Computed values

Task: estimate the GGA-PBEsol result for V$_{4}$NiGaC$_{2}$ (space group P$\bar{6}$m2).
Answer: formation energy from the elements -0.48 eV atom⁻¹

Q: What does rMS-RPBEl give for Nb$_{2}$CoNi$_{3}$Si$_{4}$ (space group C222)?
A: The formation energy from the elements is -0.56 eV atom⁻¹.

Q: What does HSE give for ordered Sn$_{0.875}$Si$_{0.125}$ (space group R3m)?
A: The formation energy from the elements is 0.07 eV atom⁻¹.

Task: estimate the RPA@r2SCAN result for CdTiSO$_{6}$ (space group P312).
Answer: formation energy from the elements -1.72 eV atom⁻¹